Simulation summary

Q: What does LDA give for MoSi2-type Au2Al ((110)-plane biaxial strain: +3%, cell clamped out of plane)?
A: The D(E) averaged from about 0.2 eV below to about 0.2 eV above E_F is 0.234 states/eV per atom, the mean magnitude of the group velocity on the Fermi surface is 11.70 10⁵ m/s, the strain energy per atom is 29.35 meV atom⁻¹ and the avg. in-plane stress (+ = tension) is 8.924 GPa.

Q: What does r2SCAN+rVV10 give for MoCo2 in Immm (+3% equibiaxial strain in (001))?
A: The D(E) averaged from about 0.2 eV below to about 0.2 eV above E_F is 0.781 states/eV per atom, the mean magnitude of the group velocity on the Fermi surface is 3.587 10⁵ m/s, the spin polarisation near the Fermi level is -33.69 % and the maximum site-projected spin moment is 1.513 Bohr magnetons.

Task: estimate the rev-vdW-DF2 result for Zr3C2 in P-3m1.
Answer: D(E) averaged from about 0.2 eV below to about 0.2 eV above E_F 0.491 states/eV per atom

Q: What does r²SCAN give for TaRu2Al in I-4m2?
A: The D(E) averaged from about 0.2 eV below to about 0.2 eV above E_F is 0.518 states/eV per atom, the mean magnitude of the group velocity on the Fermi surface is 4.360 10⁵ m/s, the polarization-averaged intraband plasma energy is 4.496 eV, the Drude plasma frequency for light polarized in the basal plane is 4.331 eV, the ħω_p,c is 4.811 eV and the directionally averaged resistivity–mean free path product is 12.32 10⁻¹⁶ Ω m².

Task: estimate the LDA result for Ge2SiC in Pmm2 (+3% equibiaxial strain in (001)).
Answer: D(E) averaged from about 0.2 eV below to about 0.2 eV above E_F 0.217 states/eV per atom and mean magnitude of the group velocity on the Fermi surface 8.519 10⁵ m/s

Q: What does HSE06 give for LaCo2SnSi in I4mm (fixed LaCo2SiGe cell)?
A: The D(E) averaged from about 0.2 eV below to about 0.2 eV above E_F is 0.259 states/eV per atom.

Q: What does PBEsol give for MoRhNi in P63/mmc?
A: The D(E) averaged from about 0.2 eV below to about 0.2 eV above E_F is 1.626 states/eV per atom, the spin polarisation near the Fermi level is 10.71 %, the polycrystalline shear modulus in the Voigt-Reuss-Hill approximation is 43.49 GPa, the Young's modulus E in the Hill approximation is 123.8 GPa, the C11 is 357.4 GPa and the C12 is 316.3 GPa.

Task: estimate the PBEsol result for BaCe2Se3 in P-3m1.
Answer: D(E) averaged from about 0.2 eV below to about 0.2 eV above E_F 3.006 states/eV per atom, spin polarisation near the Fermi level 76.31 %, polycrystalline shear modulus in the Voigt-Reuss-Hill approximation 34.09 GPa, Young's modulus E in the Hill approximation 85.85 GPa, C11 100.8 GPa and C12 27.36 GPa

Q: What does mBEEF give for IrCoSi2 in Pmn21?
A: The D(E) averaged from about 0.2 eV below to about 0.2 eV above E_F is 0.341 states/eV per atom.

Q: What does HSE06 give for Sc3N2S in Immm?
A: The D(E) averaged from about 0.2 eV below to about 0.2 eV above E_F is 0.196 states/eV per atom.

Task: estimate the HSE06 result for V2MoRh in P4/mmm.
Answer: D(E) averaged from about 0.2 eV below to about 0.2 eV above E_F 0.874 states/eV per atom and mean magnitude of the group velocity on the Fermi surface 3.646 10⁵ m/s

Task: estimate the MS2 result for CdIn5 in P4/mmm.
Answer: D(E) averaged from about 0.2 eV below to about 0.2 eV above E_F 0.458 states/eV per atom

Task: estimate the HSE06 result for Sc2TeSe in P-6m2 (uniaxial ε_[0001] = +4.5%, ε_⊥ = 0).
Answer: D(E) averaged from about 0.2 eV below to about 0.2 eV above E_F 0.574 states/eV per atom and mean magnitude of the group velocity on the Fermi surface 3.363 10⁵ m/s

Task: estimate the LDA result for TiHfB2 in Amm2.
Answer: D(E) averaged from about 0.2 eV below to about 0.2 eV above E_F 0.596 states/eV per atom and mean magnitude of the group velocity on the Fermi surface 3.540 10⁵ m/s

Task: estimate the r²SCAN result for Ti5Cu in Cmmm.
Answer: D(E) averaged from about 0.2 eV below to about 0.2 eV above E_F 1.365 states/eV per atom

Task: estimate the OFR2 result for Ca2Ni3 in P-3m1.
Answer: D(E) averaged from about 0.2 eV below to about 0.2 eV above E_F 0.844 states/eV per atom